## rock-salt MgO, F replacing O next to the H interstitial (F$_{O}$–H$_{i}$), charge state 0
r2SCAN meta-GGA results
mean Bader charge per atom for 2 Mg atoms lying 4.6 Å from the defect center: 1.67 e